TiWRu3Ni3 (Pmm2, orthorhombic), (100) in-plane biaxial strain of +1.5% by DFT-PBE => density of states within about 0.2 eV of the Fermi level 0.994 states/eV per atom, energy relative to the unstrained cell 4.502 meV/atom, mean in-plane stress, positive in tension 3.550 GPa
La2HgSnO6 (P4/mmm) by DFT-PBEsol (remark: doubtful) => density of states within about 0.2 eV of the Fermi level 0.260 states/eV per atom
Li2ScTaRh4 (R-3m, rhombohedral) by DFT-PBEsol => density of states within about 0.2 eV of the Fermi level 0.461 states/eV per atom
TaTi3Si3Ge (Pm, monoclinic) by r²SCAN+SOC => density of states within about 0.2 eV of the Fermi level 0.541 states/eV per atom
Ge, 2D sheet by PBE+D3(BJ) => density of states within about 0.2 eV of the Fermi level 0.132 states/eV per atom
InNaO (P4/mmm, tetragonal), (001) in-plane biaxial strain of +1% by DFT-PBE => density of states within about 0.2 eV of the Fermi level 0.220 states/eV per atom, energy relative to the unstrained cell 0.841 meV/atom, mean in-plane stress, positive in tension 0.797 GPa
Ga2Se2Te, 2D sheet by RPBE => density of states within about 0.2 eV of the Fermi level 0.284 states/eV per atom
HgSnF6 (P4/mmm) by r²SCAN+D3(BJ) => density of states within about 0.2 eV of the Fermi level 0.108 states/eV per atom